Simulation summary

We ran r²SCAN on substitutional niobium on the silicon site in pentatitanium trisilicide (space group P6_3/mcm, No. 193) (remark: not checked against measurements) and found that its heat of solution of niobium (references: bulk Nb and bulk Si) is 3.64 eV. When substitutional scandium on the molybdenum site in dimolybdenum carbide (space group Pbcn, No. 60) (chemical-potential range limited by precipitation of the pure elements or by vacancies forming spontaneously, without other compounds as competing phases) is calculated with RPBE on r2SCAN geometries (remark: not checked against measurements), the heat of solution of bulk scandium at the Mo-rich limit is -0.80 eV and the heat of solution of bulk scandium at the C-rich limit is -1.08 eV. When substitutional iron on the tantalum site in Ta4N5 (space group I4/m, No. 87) (chemical-potential range limited by precipitation of the pure elements or by vacancies forming spontaneously, without other compounds as competing phases) is calculated with optB86b-vdW on r2SCAN geometries (remark: not checked against measurements), the heat of solution of bulk iron at the Ta-rich limit is 2.89 eV and the heat of solution of bulk iron at the N-rich limit is 0.33 eV. When interstitial platinum in trinickel silicide (space group Pm-3m, No. 221) is calculated with RPBE on r2SCAN geometries (remark: not checked against measurements; it pushes an atom of Ni off its site), the dissolution energy of Pt, referenced to bulk Pt is 3.11 eV.